DFT results

Compound; Space group; Case; Method; Remark; Average DOS within approximately ±0.4 eV of the Fermi level [states/eV per atom]
HfTa2WC4; Cm; -; vdW-DF2; -; 0.352
Zr2Sb; I4/mmm, No. 139; neutral antimony vacancy (V_Sb), 30-atom host supercell; r2SCAN; -; 0.722
Cr3Si-type Nb3Rh; -; -; MS0; -; 0.829
Ta2Ni5; Ibam; -; r2SCAN; -; 0.807
Pd2Ge; I4/mmm; Bi substituting for Ge, 1 in 8; HSE06; -; 0.274
Nb2W2Mo3C7; P3m1, No. 156; substitutional silver on the molybdenum site (Ag_Mo) (site 2 of 3), 11.1% Ag-doped; SG4; -; 0.381
NbMn; Pm-3m, No. 221; -; SCAN; -; 0.361
Hf2TiS2Se4; P-3m1, No. 164; neutral sulfur vacancy (V_S), 36-atom host supercell; rVV10; doubtful: the average over energy may be far from the value at the Fermi level itself, and can even change the other way; 0.382